Calculated properties

Mg2SiGeO6 (space group #146) by DFT (PBE) (remark: doubtful: it includes the strain energy of another functional's geometry) => energy of mixing from MgSiO3 and MgGeO3 in the R-3 structure 6.196 meV/atom